Simulation summary

r2SCAN-D4//ωB97X-D3(BJ) predicts that the gas-phase dissociative electron attachment e⁻ + MoHCl → MoH + Cl⁻ (remark: not checked against measurements) has a thermochemical threshold energy at 0 K of 0.34 eV.
HSE06 on r2SCAN geometries gives an O atom (bonded to 2 In, 1 Ga and 1 Zn; to 3 In and 1 Ga without the defect; 2.97 Å from the defect) at an O vacancy holding one H (charge +1; as H on metal; the missing O was bonded to 1 In, 2 Ga and 1 Zn; nearest metals Zn at 2.0 Å, Ga at 2.2 Å, In at 2.3 Å, Zn at 3.3 Å and Ga at 3.4 Å) in amorphous InGaZnO4 (remark: such values missed their lab check; a learned potential made the glass; includes a lasting rearrangement of the glass) a quadrupole coupling C_Q of ¹⁷O of -4.25 MHz.
r2SCAN+rVV10 gives the etch step (*O)2TiF2 + H2O(g) → (*O)TiF2(OH) + *OH (H2O breaking the Ti-O back bond; once the site has reacted with 1 HF; Ti in place of the reacting Si atom; the site also has a dative bond to *OH) on α-cristobalite SiO2(101) with 4.9 single silanols per nm² (1.63 nm² cell) a length of the new Ti-O bond in the product of 1.83 Å and a length of the new O-H bond in the product of 0.97 Å.
DFT-LDA predicts that a 4-layer stack of H-MoTe2 in AbA BcB CbC AcA stacking (sites lettered from the bottom, anions in capitals) (remark: not checked against measurements) has a valence band maximum relative to the vacuum above of -4.927 eV and a conduction band minimum relative to the vacuum above of -4.166 eV.
transition-state theory on optB88-vdW//r2SCAN+rVV10 predicts that the reaction Si-H* + SiH3(NSi2H6) → Si-SiH3* + disilazane on 2×1-reconstructed Si(100) with both atoms of each dimer terminated by one H apiece (1.18 nm² cell, gas at 10 Pa) (remark: r2SCAN+rVV10 missed its lab check on sticking probabilities) has a Arrhenius activation energy of the reaction from the adsorbed state (250 °C) of 1.70 eV, a log10 of the rate constant of the reaction from the adsorbed state in s⁻¹ (250 °C) of -4.5, a log10 of the reverse rate constant in s⁻¹ (250 °C) of -1.4 and a log10 of the reaction probability per collision (250 °C) of -16.9.
PBEsol ΔSCF on r2SCAN+rVV10 geometries gives a surface N atom (bonded to 2 Si; level with the surface's top heavy atom; one of 6 alike) of adsorbate-free β-Si$_3$N$_4$(10$\bar{1}$0) (remark: its lab check passed, but had no case like this) a core-level N 1s binding energy (from the vacuum level, calibrated to one measured line) of 401.17 eV and a core-level N 1s binding-energy shift (relative to the substrate's own line) of -2.49 eV.
RPBE//rev-vdW-DF2 predicts that CH overlayer on NiSi(111) with both Ni and Si exposed (1.16 nm² cell) (remark: not checked against measurements; the surface itself rearranges; lies above a mixture of thinner and denser layers in rev-vdW-DF2) has a mean formation energy per adsorbate (8.6 per nm², against CH4(g) and H2(g)) of 1.70 eV.
rev-vdW-DF2 gives Al(N(CH$_3$)$_2$)3* + RhCl(CO)$_2$* → Al(N(CH$_3$)$_2$)3Cl* + Rh(CO)$_2$* on the Al/Rh-terminated RhAl(110) surface (remark: this method puts whole depositions too far uphill) a reaction energy (each species adsorbed separately) of -0.52 eV.
RPBE//rev-vdW-DF2 gives the reaction Ti(N(CH3)2)2* + H* → Ti(N(CH3)2)* + HN(CH3)2* on Si-terminated C49-TiSi2(021) (axes a < c < b) (remark: this method puts whole depositions too far uphill) a reaction energy (each species adsorbed separately) of -0.27 eV.
r2SCAN meta-GGA gives substitutional Ti on an Ga site with added H near the amorphous Al$_2$O$_3$/amorphous InGa$_3$Zn$_2$O$_8$ interface (2.2 Å into the amorphous InGa3Zn2O8 from interface 1) (remark: one site in one model; shallow levels aren't counted) a stable charge across the gap of amorphous InGa3Zn2O8 of 2 e.
HSE06 hybrid DFT gives a regular Al-O bond near the interface of Al2O3 on cation-terminated In0.5Ga0.5As(001) (1.3 Å into the amorphous Al2O3 from interface 1, the upper cation-terminated (001) face of In0.5Ga0.5As against Al2O3, total charge 0, reaction: among the atoms of Al-O + H2, a step that breaks Ga-O, O-Al, O-Al and H-H and forms Ga-H, In-O and O-H) (remark: one path at one site in one model; a more direct path may be much lower; not checked against measurements) a reverse barrier of 0.89 eV.
ωB97M-V/C-PCM//B3LYP-D4 predicts that Ge–O bond cleavage in Ge(OH)$_3$-OGe(OH)$_3$ (a cluster model of GeO$_2$) by H$_2$O$_2$ in aqueous solution with the reagent's O–O bond left intact (3 further explicit waters, etchant at 1 mol/L, associative path) (remark: this method missed its lab check) has a Gibbs energy barrier at 25 °C (largest rise from the reactants or any minimum reached first) of 47.7 kJ/mol and a log10 of the Eyring rate per bond in s⁻¹ (25 °C, 1 mol/L of etchant) of 4.4.
PBEsol on r2SCAN+rVV10 geometries predicts that polar orthorhombic Pca2₁ Hf$_{0.5}$Zr$_{0.5}$O$_2$ with an O vacancy at the 180° domain wall on (010) (with the tetragonal pattern kept and the polar layers in register, cations ordered in planes that alternate along c, charge +2, defect at (0.25, 0.25, 0.25) of the non-polar parent's cell, 4-fold O site, one defect per 53 Å² of wall, wall moving with oxygen staying in its cation tetrahedron) (remark: not checked against measurements; the wall slides freely from some places; uncorrected for its images' field, which can attract the wall) has a highest overall climb for the wall to pass the defect (easier direction) of 0.863 eV and a highest overall climb for the wall to pass the defect (harder direction) of 0.929 eV.
ωB97M-V//r2SCAN+rVV10 predicts that the ligand transfer F* + SiHCl(CH3)2 → Cl* + SiHF(CH3)2, which hands Cl to a top Y atom (originally bonded to 8 F) on (010) YF$_3$ surface (1.66 nm² cell) (remark: r2SCAN+rVV10 missed its lab check on barriers) has an activation barrier (from the adsorbed state) of 0.77 eV, a transition-state energy (relative to the separated reactants) of 0.14 eV, a reverse barrier (from the adsorbed products) of 1.23 eV and an overall barrier (largest rise from any state to a later one, desorption included) of 0.80 eV.
scalar-relativistic CCSD(T) predicts that an isolated pair of neutral Mg and S atoms (lowest electronic state found, relative to the separate atoms) (remark: not checked against measurements) has an interaction energy (0.9 Å apart) of 72.93 eV, an interaction energy (1 Å apart) of 49.57 eV, an interaction energy (1.1 Å apart) of 34.42 eV, an interaction energy (1.2 Å apart) of 23.83 eV, an interaction energy (1.3 Å apart) of 15.99 eV and an interaction energy (1.4 Å apart) of 10.11 eV.
ωB97M-V/SMD//B3LYP-D4 gives the second transition state in the aqueous oxidation of the Si-Si bond of SiH2(SiH3)-SiH3 (a cluster model of silicon) by H2O2 with NH3 (3 further explicit waters, etchant at 1 mol/L, its parts already together, multistep oxidation; at this point: Si-O forms, Si-Si breaks and O-O breaks) a Si-Si Wiberg bond order (bond to the leaving group) of 0.71, an intrinsic atomic orbital charge on the central Si of 0.49 e and an intrinsic atomic orbital charge on the leaving Si of 0.31 e.
r2SCAN + harmonic transition-state theory predicts that missing O atom near the interface of amorphous SiO$_2$ with amorphous InGaZnO$_4$ (6.4 Å into the amorphous InGaZnO4 from interface 1, total charge +2, reaction: H in the O vacancy + H on a nearby anion → the vacancy + H2) (remark: one path at one site in one model; only H's modes are counted, with one too many at the saddle; no tunnelling; not checked against measurements) has a kinetic isotope effect on the reverse rate, hydrogen over deuterium (at 125 °C) of 1.3 and a kinetic isotope effect on the reverse rate, hydrogen over deuterium (at 400 °C) of 1.3.
rev-vdW-DF2 predicts that CH$_3$CH(CH$_2$)CH$_3$ on γ-phase TiAl(110) with Al termination (1.37 nm² cell) (remark: not checked against measurements; the surface itself rearranges) has a mean formation energy per adsorbate (1.5 per nm², against CH4(g) and H2(g)) of 2.28 eV, a mean formation energy per adsorbate (2.2 per nm², against CH4(g) and H2(g)) of 2.27 eV, a mean formation energy per adsorbate (2.9 per nm², against CH4(g) and H2(g)) of 2.26 eV, a mean formation energy per adsorbate (3.7 per nm², against CH4(g) and H2(g)) of 2.25 eV, a mean formation energy per adsorbate (4.4 per nm², against CH4(g) and H2(g)) of 2.30 eV and a mean formation energy per adsorbate (5.1 per nm², against CH4(g) and H2(g)) of 2.47 eV.
r2SCAN+rVV10 predicts that the reaction [I]* + HfCl4 → Cl* + [I]HfCl3* at a full inhibitor layer of iodoethane (bound by EtI → C2H5* + I*; 1.7 per nm²), less one molecule per cell, on amorphous HfO$_2$ with 6.7×10¹⁴ OH/cm² (1.19 nm² cell) (remark: one patch of a glass that a learned potential made) has a reacting Hf-I distance at the transition state (shorter of two) of 2.83 Å, a reacting Hf-I distance at the transition state (longer of two) of 3.53 Å, a reacting Cl-Hf distance at the transition state (shorter of two) of 2.47 Å and a reacting Cl-Hf distance at the transition state (longer of two) of 3.34 Å.
r2SCAN-D4//PBE0-D3(BJ) gives the gas-phase reaction GeMe3F → GeMe2F + Me a bond dissociation enthalpy at 298 K of 315.2 kJ/mol.
scalar-relativistic CCSD(T) gives the B + Ag system (two neutral atoms in free space) (lowest electronic state found, relative to the separate atoms) (remark: not checked against measurements) an interaction energy (0.9 Å apart) of 57.38 eV, an interaction energy (1 Å apart) of 34.15 eV, an interaction energy (1.1 Å apart) of 20.48 eV, an interaction energy (1.2 Å apart) of 12.14 eV, an interaction energy (1.3 Å apart) of 6.868 eV and an interaction energy (1.4 Å apart) of 3.463 eV.
PBE0-D3(BJ) on r2SCAN+rVV10 geometries gives the reaction Hf-N + NH3 → Hf-NH2 + H-N of one molecule with one Hf-N bond in amorphous Hf2Si2O5N2 (at one 2.01 Å bond picked for a low transition state and for a low product, with the attacked Hf bonded to 4 O and 2 N, and the leaving N to 2 Si and 1 Hf at angles of 121° and 138° to the bond) (remark: a learned potential made the glass) a calculated gap of the cell at Γ (before the molecule comes) of 4.85 eV and a calculated gap of the cell at Γ (with the molecule beside it, before it reacts) of 4.95 eV.
optB88-vdW//rev-vdW-DF2 gives Cl/ε-TaN(10$\bar{1}$1) (atomic adlayer, N-terminated substrate) (1.12 nm² cell) (remark: not checked against measurements; the surface itself rearranges) a mean formation energy per adsorbate (10.7 per nm², against Cl2(g)) of -2.18 eV and a mean formation energy per adsorbate (12.5 per nm², against Cl2(g)) of -1.83 eV.
r2SCAN on r2SCAN+rVV10 geometries gives a Zn atom (in HOZn; bonded to O, and to 2 O of the surface) of the adsorbed product of the step O-ZnEt* + H2O → O-Zn(OH)* + C2H6 (earlier: ZnEt2 binds at O-H and loses Et as C2H6) on (0001)-oriented wurtzite-phase ZnO, surface-hydroxylated to 5.6 bridging OH groups/nm² (coverage 0.92 per nm²) (remark: the slab has an unscreened polarization field; the product may have lower forms) a Bader charge of Zn (ground state) of 1.20 e, a Bader charge of Zn (with the core hole, counting its charge) of 1.77 e and an adsorbate's gain of Bader electrons with the core hole (which overstates the charge transfer) of 0.39.
RPBE//rev-vdW-DF2 predicts that the reaction CH2C(CH)CH2* → CH2C(CH)CH* + H* on Ru/Si-terminated CsCl-type RuSi(110) has an activation barrier from the adsorbed reactant of 1.08 eV.
HSE06 hybrid DFT predicts that the N dopant at the O site of amorphous In-Zn-O with cation ratio In:Zn = 2:1 (at an O site originally bonded to Zn at 2.09 Å, In at 2.15 Å, In at 2.17 Å, In at 2.21 Å, Fermi level at the conduction band minimum, against ½N2 and ½O2) (remark: a learned potential made the glass; not checked against measurements, and a related check on crystals missed; one site in one model) has a formation energy (charge +1) of 4.68 eV and a formation energy (charge -1) of 4.28 eV.
HISS predicts that a single N-for-O substitution in an amorphous oxide with cation composition In:Ga:Zn = 1:3:2 (at an O site originally bonded to Ga at 1.85 Å, In at 2.06 Å, In at 2.12 Å, Zn at 2.47 Å) (remark: a learned potential made the glass; not checked against measurements, and a related check on crystals missed; a single hole may be bound too weakly; one site in one model) has a transition level below conduction band (+1/0) of 2.48 eV, a transition level below conduction band (0/-1) of 1.31 eV, a transition level above valence band (+1/0) of 1.39 eV and a transition level above valence band (0/-1) of 2.56 eV.
r2SCAN meta-GGA predicts that an O atom (bonded to 3 In and 1 Ga; 3.86 Å from the defect) at interstitial H (charge -1; as a hydroxyl; nearest metals Zn at 2.3 Å, Zn at 2.4 Å, Ga at 2.5 Å, In at 2.7 Å and In at 3.0 Å) in amorphous oxide with a metal composition of In:Ga:Zn = 1:2:1 (remark: such values missed their lab check; a learned potential made the glass; metals trap two of the electrons, and in HSE06 such forms are almost never as stable as charge +1) has a quadrupole coupling C_Q of ¹⁷O of 2.14 MHz and a field-gradient asymmetry η of 0.53.
r2SCAN on r2SCAN+rVV10 geometries gives a surface Ti atom (bonded to 3 O, and to F of the adsorbate; 0.6 Å above the adsorbate-free surface's top heavy atom) beside adsorbed atomic F on TiN(111), with a full layer of O in the places of the next N, and H on one O in three (coverage 1.08 per nm²) (remark: an idealized termination; a bond of the surface opens) a Bader charge of Ti (ground state) of 2.22 e and a Bader charge of Ti (with the core hole, counting its charge) of 1.85 e.
rev-vdW-DF2 predicts that the reaction IrO3* → IrO2* + O* on Ir(211) has a Ir-O distance in the transition state (breaking bond) of 2.78 Å, a magnitude of the transition state's imaginary frequency (rigid slab) of 90 cm-1, a net Bader charge on the adsorbate in the transition state of -1.31 e and a zero-point correction to the forward barrier of -0.02 eV.
scalar-relativistic r2SCAN gives the Kr + Te system (two neutral atoms in free space) (lowest electronic state found, relative to the separate atoms) (remark: not checked against measurements) an interaction energy (2.2 Å apart) of 2.738 eV, an interaction energy (2.4 Å apart) of 1.603 eV, an interaction energy (2.6 Å apart) of 1.208 eV, an interaction energy (2.8 Å apart) of 0.630 eV, an interaction energy (3 Å apart) of 0.306 eV and an interaction energy (3.25 Å apart) of 0.110 eV.
detailed balance with unit sticking on optB88-vdW//rev-vdW-DF2 gives the CO$_2$ adsorbate on the Al/Ni-terminated NiAl(110) facet (remark: the same calculation in rev-vdW-DF2 missed its lab check on binding energies) a log10 of the desorption rate constant in s⁻¹ (200 °C) of 8.6, a log10 of the desorption rate constant in s⁻¹ (300 °C) of 10.0 and a log10 of the desorption rate constant in s⁻¹ (400 °C) of 10.9.